Calculated properties

## solid Pd(C8H5F3NO)2 (C8H5F3NO has SMILES [O-]C(=Cc1ccccn1)C(F)(F)F), 2 formula units per primitive cell of the P-1 molecular crystal
PBE0-D4//rev-vdW-DF2 results
remark: the same calculation in rev-vdW-DF2 missed its lab check on differences between like compounds
subl. enthalpy (298 K): 138.4 kJ mol⁻¹